First-principles data

the reaction CCHCHC(C)C* → CCHCHCC* + C* on Ir(211) precovered with 3.7 O per nm², 1.09 nm² cell by harmonic transition-state theory on r2SCAN+rVV10//rev-vdW-DF2 (remark: the same calculation in rev-vdW-DF2 missed its lab check on clean surfaces' barriers; the layer rearranges into a higher form than its reference, and a lower one may exist) => log10 of the forward rate constant in s⁻¹ (200 °C) -1.1, log10 of the forward rate constant in s⁻¹ (300 °C) 1.5, log10 of the forward rate constant in s⁻¹ (400 °C) 3.3, log10 of the backward rate constant in s⁻¹ (300 °C, per site at unit coverages) -0.5
CH3Cl adsorbed on the Rh (100) facet by r2SCAN+rVV10//rev-vdW-DF2 (remark: the same calculation in rev-vdW-DF2 missed its lab check) => adsorption energy (negative if bound) -0.81 eV, formation energy (against CH4(g), HCl(g) and H2(g)) 0.14 eV
non-crystalline In–Ga–Zn oxide with [In]:[Ga]:[Zn] = 1:3:6, Ga atom (bonded to 4 O; 3.49 Å from the defect) at interstitial H (charge +1; as a hydroxyl; nearest metals Zn at 2.3 Å, Zn at 2.4 Å, Zn at 2.5 Å, Ga at 2.8 Å and Zn at 2.8 Å) by r²SCAN (remark: such values missed their lab check; a learned potential made the glass) => quadrupole coupling C_Q of ⁷¹Ga 10.3 MHz, field-gradient asymmetry η 0.88
rutile tin dioxide, Ca-for-Sn substitution, charge +1, spin 3/2, about Cs symmetry, nucleus: Sn with 6 O at 2.00 to 2.13 Å, 2.13 Å from the atom with the most spin by HSE06 (remark: the ground state is unsure; the isotropic part lacks core polarization) => principal ¹¹⁹Sn hyperfine value (smallest in size) 45.7 MHz, principal ¹¹⁹Sn hyperfine value (middle in size) 47.3 MHz, principal ¹¹⁹Sn hyperfine value (largest in size) 51.4 MHz
zinc-blende GaP (F-43m), P on Ga's site, charge 0, C3v symmetry, local vibrational mode: the 3rd highest of 3, mostly of atoms other than the defect's P, in a phonon gap by r²SCAN => share of the mode's kinetic energy (on a P 2.23 Å from the defect's P, the highest in share of 3 such) 0.26, share of the mode's kinetic energy (on a P 2.23 Å from the defect's P, the 2nd highest in share of 3 such) 0.24, share of the mode's kinetic energy (on a P 2.23 Å from the defect's P, the 3rd highest in share of 3 such) 0.22, share of the mode's kinetic energy (on the defect's P) 0.03
rutile TiO2 (P42/mnm), Mn on Ti's site, net spin 4 μB at charge +1 and 3 μB at charge 0 by HSE06 (remark: the same atoms are lower as another defect; depends on the cell's size; the host itself traps this carrier about as well) => transition level above valence band (+1/0) 0.29 eV, transition level below conduction band (+1/0) 3.13 eV
ordered AlSb0.75As0.25 (P-43m), Au-for-Al substitution, alloy with ordered site occupancies by HSE06 => emission width at 300 K (hole capture at charge -2) 0.19 eV
α-germanium, substitutional Ga atom neighboring a substitutional N atom, at the measured lattice, charge -1, spin 1/2, about C3v symmetry, nucleus: N with 3 Ge at 2.08 Å and 1 Ga at 2.14 Å, part of the defect, 2.08 Å from the atom with the most spin by HSE06 (remark: the cell is far too small for this state; sensitive to the k-mesh) => net p spin on the atom (in its PAW sphere) 0.001 electrons
rhodium silicide (Pnma), free-standing wire, 0.61 nm across and running along [100],, 12 atoms per unit cell, composition Rh6Si6, T = 300 K, transport along the wire axis by PBEsol + non-self-consistent spin-orbit coupling on rescaled r2SCAN geometries (remark: not checked against measurements; functionals differ widely on its moments) => ballistic conductance (Fermi level shifted by -0.2 eV) 2.23 G₀, ballistic conductance (Fermi level shifted by -0.1 eV) 1.34 G₀, ballistic conductance (Fermi level shifted by +0.1 eV) 2.01 G₀, ballistic conductance (Fermi level shifted by +0.2 eV) 2.06 G₀
clean Ag(111) single-crystal surface, ordered monolayer of the amine C4H11N (R-NH2 → RNH2*, R = butyl), packing density 3.97 molecules/nm², 2 per supercell by rev-vdW-DF2 (remark: this kind of calculation missed its lab check; such changes were mostly too negative; not every molecule is bonded to the surface) => change in work function on coating -1.57 eV
amorphous In-Ga oxide (In:Ga = 1:2), H atom (neighbours Ga at 1.54 Å (which has 3 O), Ga at 2.11 Å (5 O); nearest O at 2.37 and 2.42 Å) at an O vacancy with one H 4.3 Å away (charge +1; as H on metal; the missing O was bonded to 1 In and 2 Ga; the metals nearest to the vacant site are Ga at 1.9 Å, In at 2.0 Å, Ga at 2.3 Å, In at 2.9 Å and Ga at 3.5 Å) by r²SCAN (remark: such values missed their lab check, which had only other elements; a learned potential made the glass) => quadrupole coupling C_Q of ²H 0.087 MHz, field-gradient asymmetry η 0.22
niobium disilicide (P6222), Os-for-Nb substitution, chemical potentials bounded by the elemental phases or spontaneous vacancy formation, competing compounds not considered by PBEsol on r2SCAN geometries (remark: not checked against measurements) => solution energy (Nb-rich, Os from bulk Os) 1.25 eV, solution energy (Si-rich, Os from bulk Os) -0.73 eV
amorphous In-Ga-Zn oxide (In:Ga:Zn = 3:1:1), O atom (of those within 4 Å) whose 1s level changes most at interstitial H (charge -1) by HSE06 ΔSCF on r2SCAN geometries (remark: not checked against measurements; a learned potential made the glass; without the cell's charged background, about 0.2 eV higher per unit of positive charge; some sites aren't minima in HSE06; some sites include a lasting rearrangement of the glass; most sites probably have a lower form) => core-level O 1s binding-energy shift (relative to its element's mean in the defect-free film, mean over the 5 sites where it's bonded to 4 In) -0.61 eV, core-level O 1s binding-energy shift (relative to its element's mean in the defect-free film, mean over the 3 sites where it's bonded to 1 In and 2 Ga) 0.00 eV, core-level O 1s binding-energy shift (relative to its element's mean in the defect-free film, mean over the 3 sites where it's bonded to 1 In, 1 Ga and 1 Zn) -0.34 eV
non-crystalline In–Ga–Zn oxide with [In]:[Ga]:[Zn] = 10:1:1, O atom (bonded to 2 In, 1 Ga and 1 Zn; 3.51 Å from the defect) at interstitial H (charge -1; as a hydroxyl; nearest metals Ga at 2.4 Å, In at 2.6 Å, In at 2.7 Å, In at 2.7 Å and In at 3.2 Å) by LAK on r2SCAN geometries (remark: such values missed their lab check; a learned potential made the glass; metals trap two of the electrons, and in HSE06 such forms are almost never as stable as charge +1; includes a lasting rearrangement of the glass) => quadrupole coupling C_Q of ¹⁷O 2.33 MHz
OsAl (Pm-3m), Ga diffusing by the vacancy mechanism, occupying the Al lattice site, associated with a missing Al atom by optB86b-vdW on r2SCAN geometries (remark: the same calculation in r2SCAN missed its lab check; an upper bound) => activation energy of diffusion at a fixed vacancy concentration 3.41 eV
a-GaZnO (Ga:Zn = 1:5), Zn atom (bonded to 4 O; 3.87 Å from the defect) at an O vacancy (charge +2; the missing O was bonded to 1 Ga and 3 Zn; nearest metals Ga at 2.0 Å, Zn at 2.1 Å, Zn at 2.6 Å, Zn at 2.7 Å and Ga at 3.2 Å) by LAK on r2SCAN geometries (remark: such values missed their lab check; a learned potential made the glass) => quadrupole coupling C_Q of ⁶⁷Zn 27.2 MHz
ZB gallium arsenide, As-on-Ga antisite neighboring a S-for-As substitution, ground-state configuration in each charge state by r²SCAN => lowest principal value of the elastic dipole (positive if it expands the crystal) (charge +1, Fermi level at the valence band top) -2.3 eV, middle principal value of the elastic dipole (positive if it expands the crystal) (charge +1, Fermi level at the valence band top) -2.3 eV, highest principal value of the elastic dipole (positive if it expands the crystal) (charge +1, Fermi level at the valence band top) 12.7 eV
amorphous In-Zn oxide (In:Zn = 1:1), O atom (bonded to 2 In and 2 Zn; 3.03 Å from the defect) at an O vacancy with one H 3.6 Å away (charge -1; as H on metal; the missing O was bonded to 1 In and 3 Zn; the metals nearest to the vacant site are In at 2.0 Å, Zn at 2.1 Å, In at 2.4 Å, In at 2.6 Å and Zn at 3.1 Å) by r²SCAN (remark: not checked against measurements; a learned potential made the glass; it may ionize in a larger cell; metals trap two of the electrons, and in HSE06 such forms are almost never as stable as charge +1; without the cell's charged background, about 0.2 eV higher per unit of positive charge; with the core hole its sign may differ) => initial-state O 1s binding-energy shift (relative to its element's mean in the defect-free film) 0.24 eV, initial-state O 1s binding-energy shift (relative to the same atom without the defect) 0.11 eV
amorphous Zn2SiO4 network, reaction Si-O + H2 → Si-H + H-O of one molecule with one Si-O bond, one low-TS site: 1.6 Å Si–O bond, target Si with 4 O nearest neighbours, departing O with 1 Si and 1 Zn nearest neighbours at an angle of 109° to the bond, after reaction (product) by r2SCAN+rVV10 (remark: a learned potential made the glass; other bonds change too; reducing the cations instead may be far more favourable) => distance from the attacked Si to the leaving O 2.72 Å, distance from the attacked Si to the molecule's attacking H 1.49 Å, distance from the molecule's attacking H to the transferred H 2.19 Å, distance from the leaving O to the transferred H 0.99 Å
non-crystalline In–Ga–Zn oxide with [In]:[Ga]:[Zn] = 5:1:3, Zn atom (bonded to 4 O; 3.11 Å from the defect) at interstitial H (charge -1; as a hydroxyl; nearest metals Zn at 2.5 Å, Zn at 2.8 Å, In at 2.8 Å, In at 2.8 Å and Zn at 2.8 Å) by HSE06 on r2SCAN geometries (remark: such values missed their lab check; a learned potential made the glass; it may ionize in a larger cell; metals trap two of the electrons, and in HSE06 such forms are almost never as stable as charge +1; includes a lasting rearrangement of the glass; the sign means little, as η is near 1) => quadrupole coupling C_Q of ⁶⁷Zn -18.4 MHz
ditungsten nitride (I41/amd), freestanding (101) thin film (t = 0.75 nm), 12 layers of atoms, both sides ending in W and cut 0.94 Å out from the next N/W plane, temperature 300 K, conduction along [1-1-1] by PBEsol + non-self-consistent spin-orbit coupling on rescaled r2SCAN geometries (remark: not checked against measurements; functionals differ widely on its moments) => ballistic conductance per width 4.17 G₀/nm, ballistic conductance per cross-sectional area 0.431 ×10¹⁵ S/m², ratio to the bulk's ballistic conductance per area 0.533, ratio to the bulk's conductivity (at the same constant relaxation time) 0.294
amorphous carbon-doped silicon oxide (SiCOH) with a methyl/Si molar ratio of one third (represented by Si30C10O55H30), reaction Si-O + HBr → Si-Br + H-O of one molecule with one Si-O bond, for the bond that gave the lowest TS in the search by rev-vdW-DF2 on r2SCAN+rVV10 geometries (remark: barely checked against measurements; the glass is a bond-switching model; probably about 0.2 eV too low, to judge by coupled cluster on molecules; the attacked bond doesn't fully break) => activation barrier (from the molecule's lowest state beside the bond) 1.16 eV
monoclinic HfO2 (P21/c), La on Hf's site next to interstitial H, in its lowest form at each charge by DD-r2SCAN (remark: not checked against measurements) => relaxation volume (charge -2, Fermi level at the valence band top) 17.1 Å³, relaxation volume (charge -2, Fermi level at the conduction band bottom) 14.6 Å³, slope of the formation energy with tensile biaxial strain in the (001) plane (charge -2, Fermi level at the valence band top) -260 meV/%, slope of the formation energy with tensile strain under uniaxial stress along [100] (charge -2, Fermi level at the valence band top) -141 meV/%
initially bare monoclinic WO3(001), after adsorbing 3.7 HF per nm², removal of one surface atom as WO2F2(g), 1.08 nm² cell by HSE06//r2SCAN+rVV10 (remark: not checked against measurements; an upper bound) => removal energy (at the easiest site found, with any ligands taken from the surface) 2.82 eV